Formula, System, Method, Remark, Energy of the final state relative to the neutral dangling bond alone and NH3 in the gas [eV]
dangling bond of Si3≡Si• type near the Si(001)/SiO₂ interface (model 3), "0.8 Å into the Si from interface 2, total charge 0, reaction: Si• + NH3 → Si-NH2 + H", RPBE, "one path at one site in one model; the bonds that change differ from those named; the released atom ends up bonded, not free; the products have a lower arrangement; not checked against measurements", 1.21